Simulation summary

formula & symmetry & system & theory & remark & result \\
\hline
orthorhombic Si$_{2}$N$_{2}$O & Cmc2$_{1}$ & O antisite on the N site, charge -2, spin 1/2, about C1 symmetry, nucleus: N with 3 Si at 1.71 to 1.82 Å, 1.82 Å from the atom with the most spin & PBEsol on HSE06 geometries & this charge is never the stable one & isotropic hyperfine parameter A$_{iso}$ of ¹⁴N 36.0 MHz; ¹⁴N anisotropic hyperfine constant b (A∥ = a + 2b) 1.80 MHz; ¹⁴N NQCC -1.94 MHz; local spin population from Voronoi analysis 0.049 electrons \\
α-cristobalite SiO2(101) with 4.9 single silanols per nm² & - & band of the O-H stretch of hydrogen-bonded OH bonded to Si (the higher in wavenumber of 2 such; one mode per cell) at the reacting site after the step O-H* + Hf(OMe)4 → O-Hf(OMe)3* + MeOH, 1.6 nm² cell & rev-vdW-DF2 & such values missed their lab check in r2SCAN+rVV10; the product may have lower forms & ω$_{harm}$ 3245 1/cm \\
tetragonal LaMgSi$_{2}$ & I4$_{1}$/amd & r2SCAN structure & r2SCAN + Boltzmann transport with a constant mean free path & not checked against measurements & transverse orbital magnetoresistance Δρ/ρ at Bλ = 100 T nm (averaged over three axes) 3.6 %; transverse orbital magnetoresistance Δρ/ρ at Bλ = 1000 T nm (averaged over three axes) 70 %; orbital Δρ$_{∥}$/ρ$_{0}$ averaged over three axes at Bℓ = 100 T·nm 1.3 %; orbital Δρ$_{∥}$/ρ$_{0}$ averaged over three axes at Bℓ = 1000 T·nm 16 % \\
hydroxylated monoclinic ZrO$_{2}$(-111) with 4.5 bridging OH nm⁻² & - & MoO2Cl2 adsorbed on a full inhibitor layer of trimethoxy(propyl)silane (bound by Si(nPr)(OMe)3 + H* → SiC5H13O2* + CH4O; 2.3 per nm²), 1.33 nm² cell & optB88-vdW//r2SCAN+rVV10 & not checked against measurements; includes a rearrangement of the surface & adsorption energy for molecular (undissociated) adsorption, negative if favorable -0.38 eV \\
a-InGaZnO$_{4}$ (low density, 4.75 g/cc) & - & random O atom, defect-free & LAK with a full core hole on r2SCAN geometries & such values missed their lab check; a learned potential made the glass & O K-edge absorption onset averaged over the 4 sites bonded to 1 In and 2 Ga (0.25 Mb threshold, 1 eV broadening, calibrated to the measured ZnO peak) 532.33 eV; average K-edge X-ray absorption threshold of the 8 oxygen sites bound to 1 In, 1 Ga and 1 Zn, taken where the cross section reaches 0.25 Mb with 1 eV broadening and calibration against the measured peak of ZnO 531.60 eV; O K-edge absorption onset averaged over the 3 sites bonded to 1 In and 2 Zn (0.25 Mb threshold, 1 eV broadening, calibrated to the measured ZnO peak) 531.36 eV; normalized first moment of the O K-edge absorption spectrum over 528–548 eV (1 eV broadening, calibrated to the measured ZnO peak, 32-site average) 538.45 eV; centre of gravity of the oxygen K-edge X-ray absorption from 528 to 548 eV, with 1 eV broadening and the energy scale set by the measured ZnO peak, smallest of 32 site values 537.98 eV; spectral centre of mass of the O K-edge absorption (528 to 548 eV, 1 eV smearing, calibrated using the measured peak of ZnO, maximum among 32 sites) 538.79 eV \\
reaction HI* → H* + I* on Al/Ni-terminated NiAl(110) precovered with 10.7 O per nm² & - & 0.94 nm² cell & RPBE//rev-vdW-DF2 & not checked against measurements; the surface itself rearranges; an adsorbed state may be short-lived & reaction energy relative to isolated adsorbed species, without coadsorbate interactions -1.10 eV \\
N vacancy in the interfacial region of pseudomorphic Al$_{0.25}$Ga$_{0.75}$N on GaN(0001) & - & 0.9 Å into the GaN from interface 2, the N face, (000-1), of GaN against Al0.25Ga0.75N, at a site bonded to 1 Al + 3 Ga & HSE06 & one site in one model & net spin moment of the cell at charge +2 1 μB; d$_{min}$(Ga–Ga) across the vacancy, q = +2 3.50 Å; largest local magnetic moment by Hirshfeld analysis, on Ga, charge state +2 0.16 μB \\
Co & P63/mmc & N trapped at a vacancy, ferromagnetic, vacancies in equilibrium, under 1 bar each of NH3 and H2, if no compound forms & RPBE & not checked against measurements & log10 of the nitrogen solubility (atoms per host atom) at 100 °C -34.6; log10 of the nitrogen solubility (atoms per host atom) at 400 °C -18.2; log10 of the nitrogen solubility (atoms per host atom) at 800 °C -10.5 \\
GaN & - & Na atom occupying a Ga lattice site, net spin 1 μB at charge -1 and 0 μB at charge -2 & r2SCAN & such values missed their lab check & E(q = -1, R$_{eq}$ of q = -2) − E(q = -1, R$_{eq}$ of q = -1) 0.24 eV; Huang-Rhys parameter for charge state -1, from the relaxed geometry of charge state -2 4.9; energy of the effective phonon mode at charge -1, 1D configuration coordinate for the -1/-2 transition 29 meV; E(q = -2, R$_{eq}$ of q = -1) − E(q = -2, R$_{eq}$ of q = -2) 0.39 eV; Huang-Rhys parameter for charge state -2, from the relaxed geometry of charge state -1 7.9; energy of the effective phonon mode at charge -2, 1D configuration coordinate for the -1/-2 transition 40 meV \\
beta-Si3N4 & P63/m & interstitial Si, charge -1, spin 1/2, about Cs symmetry, nucleus: N with 3 Si at 1.74 to 1.76 Å, 3.07 Å from the atom with the most spin, mean of 2 alike & r2SCAN on HSE06 geometries & - & ¹⁴N NQCC -2.38 MHz; local spin population from Voronoi analysis 0.023 electrons \\
elementary step SiSiSi* + * → Si$_{2}$* + Si* on Ir(211) & - & - & harmonic transition-state theory on rev-vdW-DF2 & this method missed its lab check on barriers; an adsorbate's atoms are at most weakly bonded to each other; the barrier may be too low, as DFT didn't follow the whole path & log10 of the forward rate constant in s⁻¹ at 200 °C 7.4; log10 of the forward rate constant in s⁻¹ at 300 °C 8.4; log10 of the forward rate constant in s⁻¹ at 400 °C 9.0 \\
3C-SiC & - & Sn atom occupying a C lattice site & HSE06 & - & (+2/+1) defect level above the top of the valence band 0.49 eV; (+2/+1) defect level below the bottom of the conduction band 1.74 eV; (+1/0) defect level above the top of the valence band 0.93 eV; (+1/0) defect level below the bottom of the conduction band 1.30 eV \\
reaction Cu(hfac)(cod)* + H* → Cu(cod)* + Hhfac* on Cu(111) & - & Hhfac: hexafluoroacetylacetone (enol), cod: 1,5-cyclooctadiene, hfac: hexafluoroacetylacetonate & harmonic transition-state theory on rev-vdW-DF2 & this method missed its lab check on barriers; DFT didn't follow the whole path & lg(k$_{f}$/s⁻¹) at 200 °C, site-normalised, unit coverages 8.1; lg(k$_{f}$/s⁻¹) at 300 °C, site-normalised, unit coverages 9.1; lg(k$_{f}$/s⁻¹) at 400 °C, site-normalised, unit coverages 9.9 \\
silicon nitride wet-etch step in which H2O cleaves the Si-N bond of the model cluster Si(OH)$_{2}$F-NHSiH$_{3}$ in aqueous solution & - & 3 further explicit waters, in pure water, associative path & ωB97M-V/SMD//B3LYP-D4 & this method missed its lab check & electronic energy of the reactant complex relative to the isolated reactants -43.5 kJ/mol; electronic energy of the Si–O bond-forming first transition state with respect to the separated reactants -21.2 kJ/mol; ΔE$_{elec}$ of the first intermediate (adduct) vs. separated reactants -27.6 kJ/mol; ΔE$_{elec}$ of the H-transfer transition state TS2 vs. separated reactants -14.5 kJ/mol; electronic energy of the adduct intermediate IM2 with respect to the separated reactants -13.9 kJ/mol; ΔE$_{el}$ of the H-transfer transition state TS3 vs. separated reactants -1.3 kJ/mol \\
polar o-Hf$_{0.5}$Zr$_{0.5}$O$_{2}$ with 6.25% of the cations replaced by Y and 1.56% of the O sites left vacant as compensation & - & (001) film at -3% biaxial strain, one quasi-random Hf15Zr15Y2O63 cell, uniform polarization reversal with the polar and spacer layers swapping roles & LDA & the same calculation in r2SCAN+rVV10 missed its lab check; real films switch at far lower fields & E$_{c}$,int from the path's maximum slope, forward direction 11.4 MV/cm; intrinsic coercive field from max. dE/dP along the path, backward switching 8.6 MV/cm \\
gas-phase electron-impact dissociative ionization e + CHF$_{2}$CN → CHFCN⁺ + F + 2e & - & parent molecule: difluoroacetonitrile & PBE0-D3(BJ)//ωB97X-D3(BJ) & - & thermochemical threshold at 0 K 14.31 eV \\
wurtzite AlN co-doped with B (12.5% of cation sites) and Y (12.5% of cation sites) & - & stress-free, one quasi-random Al36B6Y6N48 cell, uniform polarization reversal through the layered hexagonal structure & PBEsol & not checked against measurements & polarization switching barrier 241.5 meV per formula unit; energy difference between the reversed and initial states at fixed dopant positions -14.3 meV per formula unit \\
OH-covered Cu$_{2}$O(100) (5.6 bridging OH per nm²), a model for native Cu oxide & - & reaction MoOF4 → MoOF3* + F*, 1.43 nm² cell & optB88-vdW//r2SCAN+rVV10 & not checked against measurements & reaction energy from the separated reactants to the adsorbed products -0.61 eV \\
dissociative electron capture by CoI yielding Co⁻ + I in the gas phase & - & - & r2SCAN-D4//ωB97X-D3(BJ) & not checked against measurements; includes a large, rough spin-orbit shift & thermochemical threshold at 0 K 1.89 eV \\
the gas-phase dissociative ionization e⁻ + GaMe3(C2H4) → GaMe3⁺ + C2H4 + 2 e⁻ & - & - & PBE0-D3(BJ)//ωB97X-D3(BJ) & not checked against measurements & thermochemical threshold at 0 K 8.67 eV \\
beta-ZrNiH & Cmcm & r2SCAN structure, axes a < c < b & r2SCAN & - & areal ballistic conductance for transport normal to the (111) plane 0.836 ×10¹⁵ S/m² \\
second intermediate in the aqueous cleavage of the Si-N bond of Si(OSiH3)(NH2)2-NHSiH3 (a cluster model of silicon oxynitride) by HF2⁻ & - & 3 further explicit waters, etchant at 1 mol/L, associative path; at this point: adduct & B3LYP-D4/C-PCM & - & interatomic distance r(Si-N) for the bond to the departing group 1.956 Å; Si–F bond distance (new bond) 1.714 Å; ∠(new ligand–central atom–leaving group) 177 deg \\
near-interface Ge dangling bond with three Ge back-bonds at HfO$_{2}$/Ge(001) & - & 0.7 Å into the Ge from interface 2, the lower (001) face of Ge against HfO2, total charge 0, reaction: Ge• + H2 → Ge-H + H & HISS & one path at one site in one model; the released atom ends up bonded, not free; an end point may not be fully relaxed; may include a change elsewhere in the stack; more than one step, with one saddle converged; the path dips below its start; not checked against measurements & activation barrier in the forward direction 0.82 eV \\
F adsorbed on Al/Sc-terminated Al$_{3}$Sc(111) & - & 1.1 F atoms/nm², most stable site & RPBE on rescaled rev-vdW-DF2 geometries & the same calculation in rev-vdW-DF2 missed its lab check on pure metals & adsorption energy (F taken from gaseous HF minus ½ H2, negative if exothermic) -1.49 eV \\